DFT results

Cu2Sb-type MnAlGe in P4/nmm
functional: revTPSS
ΔHf: -0.28 eV/atom

Zn₅BeLi₁₈P₃ in P31m, trigonal
functional: DFT (PBEsol)
ΔHf: -0.36 eV/atom

AlGaO₃ in Pna2₁, orthorhombic
functional: r2SCAN meta-GGA
ΔHf: -2.66 eV/atom

MoPb₆KS₂₄ in Pm, monoclinic
functional: r2SCAN+rVV10
ΔHf: -0.27 eV/atom